Computed values

We ran HSE06 hybrid DFT on MoO6Ta2(110) surface (C2/m, no. 12) (outermost layer O, subsurface O and Ta, from the bulk band edges) and found that its valence band maximum below the vacuum level is 4.47 eV.
We ran HSE06 hybrid DFT on AgBiS4Zr(011) surface (Imma, no. 74) (outermost layer half a plane of Bi, subsurface Ag, from the bulk band edges) and found that its valence band maximum below the vacuum level is 5.30 eV.
We ran HSE06 hybrid DFT on magnesium peroxide(210) surface (Pa-3, no. 205) (outermost layer O, subsurface Mg, from the bulk band edges) and found that its valence band maximum below the vacuum level is 7.15 eV.
When Ba2InSbSe5(010) surface (Cmc21, no. 36) (outermost layer Se, subsurface Se, from the bulk band edges) is calculated with HSE06 hybrid DFT, the valence band maximum below the vacuum level is 5.77 eV.
We ran HSE06 hybrid DFT on the (10-10) surface of 2H-CuAlO2 (P63/mmc) (ending in CuO2 over 2 Al, from the bulk band edges) and found that its valence band maximum below the vacuum level is 6.00 eV.
When MgN2Ti(10-14) surface (R-3m, no. 166) (outermost layer MgN2Ti, subsurface MgN2Ti, from the bulk band edges) is calculated with HSE06 hybrid DFT, the valence band maximum below the vacuum level is 4.56 eV.
We ran HSE06 hybrid DFT on Cs2F7Pa(001) surface (C2/c, no. 15) (outermost layer F, subsurface F and Cs, from the bulk band edges) and found that its valence band maximum below the vacuum level is 9.29 eV.
When BBaLaS4(001) surface (P21/m, no. 11) (outermost layer Ba, subsurface S, from the bulk band edges) is calculated with r2SCAN meta-GGA, the valence band maximum below the vacuum level is 3.67 eV.
We ran HSE06 hybrid DFT on Gd5O12Y3(011) surface (I212121, no. 24) (outermost layer O, subsurface GdO, from the bulk band edges) and found that its valence band maximum below the vacuum level is 5.79 eV.
When CoGeLi2S4(011) surface (Pc, no. 7) (outermost layer half a plane of Li, subsurface LiS, from the bulk band edges) is calculated with r2SCAN meta-GGA, the valence band maximum below the vacuum level is 5.68 eV.
We ran HSE06 hybrid DFT on P4PdSi3(102) surface (I-42m, no. 121) (outermost layer P4PdSi3, subsurface P4PdSi3, from the bulk band edges) and found that its valence band maximum below the vacuum level is 5.70 eV.
When C16H12N2O5Pb(021) surface (C2/c, no. 15) (outermost layer H (out of PbOH2), subsurface H (out of CH), CH (out of C2H4), C (out of C2O), half a plane of C, CH, H, CO (out of C2O), CH3 (out of C2H4), C, CH, C (out of CH), C2N, PbOH (out of PbOH2) and N, from the bulk band edges) is calculated with HSE06 hybrid DFT, the valence band maximum below the vacuum level is 5.47 eV.